zinc-blende boron nitride, silicon at the boron position (Si_B), charge +1, no free-carrier scattering, 1e20 defects/cm³ | PBEsol (partly with r2SCAN force constants) + T-matrix and Boltzmann transport (remark: the same calculation in r2SCAN missed its lab check on dopants that give free carriers; the defect's scattering is probably a little low) | lattice thermal conductivity at 300 K (free paths limited by boundaries to 20 nm) 60.2 W/(m K) | lattice thermal conductivity at 300 K (free paths limited by boundaries to 100 nm) 157 W/(m K) | lattice thermal conductivity at 300 K (free paths limited by boundaries to 1000 nm) 322 W/(m K)
ZrO2 (polar orthorhombic, No. 29) doped with In and Ta on 3.12% and 3.12% of the cation sites respectively, stress-free, one quasi-random Zr30InTaO64 cell | HSE06 (remark: not checked against measurements) | Hill bulk modulus 203 GPa | Hill shear modulus 107 GPa
reaction MoBr4* + SiH3* → MoBr3* + SiH3Br* on the Si-terminated tetragonal MoSi2(112) surface | harmonic transition-state theory on RPBE//rev-vdW-DF2 (remark: only an estimate, as no saddle converged) | log10 of the forward rate constant in s⁻¹ (200 °C, per site at unit coverages) 5.7 | log10 of the forward rate constant in s⁻¹ (300 °C, per site at unit coverages) 6.6 | log10 of the forward rate constant in s⁻¹ (400 °C, per site at unit coverages) 7.2 | log10 of the backward rate constant in s⁻¹ (300 °C, per site at unit coverages) -1.4
pair of neutral V and Bi atoms in vacuum, lowest electronic state found, relative to the separate atoms | scalar-relativistic r2SCAN (remark: not checked against measurements) | interaction energy (0.3 Å apart) 10609.6 eV | interaction energy (0.35 Å apart) 7068.7 eV | interaction energy (0.4 Å apart) 4835.6 eV | interaction energy (0.45 Å apart) 3427.3 eV | interaction energy (0.5 Å apart) 2499.7 eV | interaction energy (0.6 Å apart) 1382.6 eV
Ti single atom on pristine 1H-phase WSe2 monolayer, free-standing, at the transition state for passing through | r2SCAN+rVV10 (remark: the highest hop lies on one face, not in the crossing) | distance from the sheet's mid-plane 2.36 Å | Bader charge of Ti 1.27 e | Hirshfeld moment of Ti 1.17 μB | net spin moment 2 μB | shortest Ti-Se distance 2.26 Å | shortest Ti-W distance 2.62 Å
isolated Au adatom on free-standing 1H-phase monolayer MoS2 with one S vacancy in the top surface, strained biaxially by +6% (tensile) | rev-vdW-DF2 on r2SCAN+rVV10 geometries (remark: the same calculation in r2SCAN+rVV10 missed its lab check) | binding energy (at its deepest site, against the free atom, positive if bound) 3.88 eV | energy relative to an adatom on the pristine sheet (at its deepest site) -2.97 eV
geminal-silanol-terminated α-quartz SiO2(0001) (9.7 OH nm⁻²), etch step (*O)SiF3 + Cl2(g) → *OCl + SiClF3(g) (Cl2 breaking the last Si-O back bond; once the site has reacted with 1 HF), 1.44 nm² cell | r2SCAN+rVV10 | Si-Cl distance at the transition state (a bond that the reaction forms) 3.28 Å | O-Cl distance at the transition state (a bond that the reaction forms) 1.95 Å | Cl-Cl distance at the transition state (a bond that the reaction breaks) 2.26 Å | Si-O distance at the transition state (a bond that the reaction breaks) 2.50 Å
ordered Hf0.5Zr0.5O2 (Pc), hafnium vacancy paired with the hydrogen interstitial (V_Hf–H_i), an ordered alloy, in its lowest form at each charge | DD-r2SCAN (remark: not checked against measurements) | relaxation volume (charge -3, Fermi level at the valence band top) 7.0 Å³ | relaxation volume (charge -3, Fermi level at the conduction band bottom) 0.5 Å³ | slope of the formation energy with tensile biaxial strain in the (001) plane (charge -3, Fermi level at the valence band top) -71 meV/% | slope of the formation energy with tensile strain under uniaxial stress along [100] (charge -3, Fermi level at the valence band top) 26 meV/%
Pca2₁ Hf0.5Zr0.5O2 with 6.25% Sc on cation sites and 3.12% F on anion sites, stress-free, one quasi-random Hf15Zr15Sc2O62F2 cell | r2SCAN+rVV10 (remark: not checked against measurements) | Hill bulk modulus 217 GPa | Hill shear modulus 113 GPa
hybrid organosilica glass (SiCOH) with CH2 substituted for one in four bridging oxygens (simulation cell Si32C16O48H32), one Kr atom, at one cell's bottleneck, in a ring of 10 Si, 3 C and 7 O atoms, centred 1.6 Å from the nearest atom of the undisturbed glass, closest contact Kr to H 2.42 Å | rev-vdW-DF2 on r2SCAN+rVV10 geometries (remark: not checked against measurements; the glass is a bond-switching model) | barrier to permeation (highest point of the easiest path through the glass, relative to the free gas) 1.60 eV | barrier to diffusion (highest point of the easiest path through the glass, relative to the lowest site) 1.88 eV
decomposition of surface-bound CH4 to surface-bound CH3 and hydrogen adatom on Ir(111) | rev-vdW-DF2 (remark: this method missed its lab check) | activation barrier from the adsorbed reactant 0.58 eV | energy of the transition state relative to the gas-phase reactant 0.45 eV
planar layered-hexagonal ZnO, constrained flat, clamped to the wurtzite phase's (0001) plane at +2% biaxial strain | r²SCAN (remark: not checked against measurements) | lattice constant a 3.300 Å | lattice constant c 4.716 Å
amorphous InGaZnO4 of low density (5.53 g/cm³), O atom (bonded to 1 In and 2 Ga; 3.46 Å from the defect) at an O vacancy holding one H (charge -1; as H on metal; the missing O was bonded to 4 In; nearest metals In at 1.9 Å, In at 2.0 Å, In at 2.5 Å, In at 2.7 Å and Ga at 3.6 Å) | HSE06 on r2SCAN geometries (remark: such values missed their lab check; a learned potential made the glass; metals trap two of the electrons, and in HSE06 such forms are almost never as stable as charge +1; includes a lasting rearrangement of the glass) | quadrupole coupling C_Q of ¹⁷O 6.08 MHz
cleavage of adsorbed SiH3Cl into adsorbed SiH2Cl and one H adatom on the Si-terminated (021) face of TiSi2 in the C49 structure (lattice constants ordered a < c < b) | harmonic transition-state theory on RPBE//rev-vdW-DF2 (remark: the saddle has no imaginary mode on a rigid slab; the reactant is unbound in this method, so this means little) | log10 of the forward rate constant in s⁻¹ (200 °C) 10.4 | log10 of the forward rate constant in s⁻¹ (300 °C) 10.7 | log10 of the forward rate constant in s⁻¹ (400 °C) 11.0
AlTi2C (P6_3/mmc), boron diffusing interstitially | RPBE on rescaled r2SCAN geometries (remark: not checked against measurements) | migration barrier for diffusion in three dimensions (without zero-point energy) 2.66 eV | migration barrier for diffusion in three dimensions (with zero-point energy from r2SCAN) 2.69 eV
nickel in place of an niobium atom in amorphous Ni60Nb40, mean over sites | RPBE on r2SCAN geometries (remark: not checked against measurements; a learned potential made the glass; only 2 sites gave a value) | substitution energy (against bulk Ni and bulk Nb) 0.37 eV